We ran DFT-HSE06 on oxygen vacancy near the a-Al2O3/a-InGaZn4O7 interface (2.6 Å into the amorphous InGaZn4O7 from interface 2, total charge 0, reaction: the O vacancy + H2 → 2 H on its cations) (remark: one path at one site in one model; not checked against measurements) and found that its energy of the transition state relative to the neutral site alone and H2 in the gas is 1.82 eV and its energy of the final state relative to the neutral site alone and H2 in the gas is 0.51 eV.

We ran DFT-r2SCAN on a regular Hf-O bond near the interface of HfO2 on Si(001) (1.7 Å into the amorphous HfO2 from interface 1, the upper (001) face of Si against HfO2, total charge 0, reaction: among the atoms of Hf-O + H2, a step that breaks Si-O and H-H and forms Si-H, O-Hf and O-H) (remark: one path at one site in one model; a more direct path may be much lower; an end point may not be fully relaxed; more than one step, with one saddle converged; not checked against measurements) and found that its energy of the transition state relative to the neutral site alone and H2 in the gas is 2.62 eV.

When oxygen vacancy near the a-HfO2/a-In2O3 interface (2.0 Å into the amorphous HfO2 from interface 1, total charge 0, reaction: the O vacancy + H2 → 2 H on its cations) is calculated with DFT-HSE06 (remark: one path at one site in one model; the H2 is bound to the site; more than one step, with one saddle converged; not checked against measurements), the energy of the transition state relative to the neutral site alone and H2 in the gas is 1.31 eV.

We ran HISS on oxygen vacancy near the a-HfO2/a-InGaZnO4 interface (1.5 Å into the amorphous HfO2 from interface 2, total charge 0, reaction: the O vacancy + H2 → 2 H on its cations) (remark: one path at one site in one model; not checked against measurements) and found that its energy of the transition state relative to the neutral site alone and H2 in the gas is 1.33 eV and its energy of the final state relative to the neutral site alone and H2 in the gas is 0.05 eV.

When V_O near the interface of an amorphous Al2O3 layer on bixbyite In2O3(001) (0.1 Å into the bixbyite In2O3 from interface 2, total charge 0, reaction: the O vacancy + H2 → 2 H on its cations) is calculated with DFT-HSE06 (remark: one path at one site in one model; may include a change elsewhere in the stack; more than one step, with one saddle converged; not checked against measurements), the energy of the transition state relative to the neutral site alone and H2 in the gas is 2.13 eV.

We ran DFT-HSE06 on an O vacancy close to the o-HfO2(100)/a-SiO2 heterointerface (0.7 Å into the orthorhombic HfO2 from interface 1, total charge 0, reaction: among the atoms of the O vacancy + H2, a step that breaks O-Si and forms Hf-O and Hf-H) (remark: one path at one site in one model; a more direct path may be much lower; a doubtful saddle; no saddle lies above both ends; not checked against measurements) and found that its energy of the transition state relative to the neutral site alone and H2 in the gas is -0.18 eV.

We ran HISS on oxygen vacancy near the a-Al2O3/a-InGa3Zn2O8 interface (0.7 Å into the amorphous Al2O3 from interface 1, total charge 0, reaction: the O vacancy + H2 → 2 H on its cations) (remark: one path at one site in one model; not checked against measurements) and found that its energy of the transition state relative to the neutral site alone and H2 in the gas is 1.40 eV and its energy of the final state relative to the neutral site alone and H2 in the gas is -0.97 eV.

We ran r2SCAN+rVV10 on a regular Si-O bond near the interface of amorphous SiO2 on amorphous InGaZnO4 (model 2) (0.8 Å into the amorphous SiO2 from interface 2, total charge 0, reaction: Si-O + H2 → Si-H + H-O) (remark: one path at one site in one model; more than one step, with one saddle converged; not checked against measurements) and found that its energy of the transition state relative to the neutral site alone and H2 in the gas is 1.85 eV.

We ran DFT-r2SCAN on a regular Al-O bond near the interface of Al2O3 on cation-terminated In0.5Ga0.5As(001) (1.3 Å into the amorphous Al2O3 from interface 1, the upper cation-terminated (001) face of In0.5Ga0.5As against Al2O3, total charge 0, reaction: among the atoms of Al-O + H2, a step that breaks Ga-O, O-Al, O-Al and H-H and forms Ga-H, In-O and O-H) (remark: one path at one site in one model; a more direct path may be much lower; not checked against measurements) and found that its energy of the transition state relative to the neutral site alone and H2 in the gas is 2.24 eV.

When a normal Si–Si bond in the vicinity of the Si(001)-SiO2 interface (model no. 3) (1.6 Å into the Si from interface 1, total charge 0, reaction: Si-Si + H2 → Si-H + H-Si) is calculated with RPBE (remark: one path at one site in one model; not checked against measurements), the energy of the transition state relative to the neutral site alone and H2 in the gas is 2.56 eV and the energy of the final state relative to the neutral site alone and H2 in the gas is 1.14 eV.

We ran r2SCAN+rVV10 on regular Ga-O bond near the a-HfO2/a-InGa3Zn2O8 interface (1.6 Å into the amorphous InGa3Zn2O8 from interface 2, total charge 0, reaction: among the atoms of Ga-O + H2, a step that breaks Ga-O, In-O, In-O, Hf-O, Hf-H and H-H and forms In-H, O-Hf and O-H) (remark: one path at one site in one model; a more direct path may be much lower; not checked against measurements) and found that its energy of the transition state relative to the neutral site alone and H2 in the gas is 1.93 eV.

We ran RPBE on a regular Si-Ge bond near the interface of SiO2 on Ge(001) (0.2 Å into the amorphous SiO2 from interface 2, total charge 0, reaction: Si-Ge + H2 → Si-H + H-Ge) (remark: one path at one site in one model; not checked against measurements) and found that its energy of the transition state relative to the neutral site alone and H2 in the gas is 2.38 eV and its energy of the final state relative to the neutral site alone and H2 in the gas is 1.33 eV.

When a regular Si-Si bond near the interface of Si4O5N2 on Si(001) (0.1 Å into the amorphous Si4O5N2 from interface 2, total charge 0, reaction: Si-Si + H2 → Si-H + H-Si) is calculated with DFT-r2SCAN (remark: one path at one site in one model; more than one step, with one saddle converged; not checked against measurements), the energy of the transition state relative to the neutral site alone and H2 in the gas is 2.31 eV.

We ran RPBE on regular Hf-O bond near the a-HfO2/a-InGaZn4O7 interface (0.9 Å into the amorphous HfO2 from interface 1, total charge 0, reaction: Hf-O + H2 → Hf-H + H-O) (remark: one path at one site in one model; not checked against measurements) and found that its energy of the transition state relative to the neutral site alone and H2 in the gas is 1.86 eV and its energy of the final state relative to the neutral site alone and H2 in the gas is 1.06 eV.

We ran DFT-r2SCAN on a regular Si-O bond near the interface of SiO2 on the polar faces of 4H-SiC (0.1 Å into the amorphous SiO2 from interface 1, the Si face, (0001), of 4H-SiC against SiO2, total charge 0, reaction: Si-O + H2 → Si-H + H-O) (remark: one path at one site in one model; not checked against measurements) and found that its energy of the transition state relative to the neutral site alone and H2 in the gas is 2.52 eV and its energy of the final state relative to the neutral site alone and H2 in the gas is 1.74 eV.

We ran RPBE on a V_O defect in the vicinity of the interface between HfO2/SiO2 and Si0.75Ge0.25(001) coherently strained to Si (2.6 Å into the amorphous SiO2 from interface 1, the upper (001) face of Si0.75Ge0.25 against SiO2, total charge 0, reaction: among the atoms of Si-Si + H2, a step that breaks H-H and forms Hf-O, Si-H and Si-H) (remark: one path at one site in one model; a more direct path may be much lower; not checked against measurements) and found that its energy of the transition state relative to the neutral site alone and H2 in the gas is 2.00 eV.

When oxygen vacancy near the a-ZrO2/a-SiO2 interface (0.3 Å into the amorphous ZrO2 from interface 1, total charge 0, reaction: the O vacancy + H2 → 2 H on its cations) is calculated with HISS (remark: one path at one site in one model; the H2 is bound to the site; not checked against measurements), the energy of the transition state relative to the neutral site alone and H2 in the gas is 0.72 eV and the energy of the final state relative to the neutral site alone and H2 in the gas is -0.77 eV.

We ran HISS on regular Zn-O bond near the a-Al2O3/a-In3GaZn2O8 interface (0.6 Å into the amorphous In3GaZn2O8 from interface 2, total charge 0, reaction: Zn-O + H2 → Zn-H + H-O) (remark: one path at one site in one model; may include a change elsewhere in the stack; not checked against measurements) and found that its energy of the transition state relative to the neutral site alone and H2 in the gas is 1.82 eV and its energy of the final state relative to the neutral site alone and H2 in the gas is 0.66 eV.

We ran DFT-HSE06 on a regular Si-O bond near the interface of HfO2/SiO2 on Si(001) (1.7 Å into the amorphous SiO2 from interface 1, the upper (001) face of Si against SiO2, total charge 0, reaction: among the atoms of Si-O + H2, a step that breaks Hf-H and H-H and forms O-H and Si-H) (remark: one path at one site in one model; a more direct path may be much lower; not checked against measurements) and found that its energy of the transition state relative to the neutral site alone and H2 in the gas is 2.72 eV.

When regular Al-O bond near the a-Al2O3/a-InGaZnO4 interface (0.1 Å into the amorphous InGaZnO4 from interface 1, total charge 0, reaction: Al-O + H2 → Al-H + H-O) is calculated with DFT-r2SCAN (remark: one path at one site in one model; the bonds that change differ from those named; a doubtful saddle; no saddle lies above both ends; not checked against measurements), the energy of the transition state relative to the neutral site alone and H2 in the gas is 2.16 eV.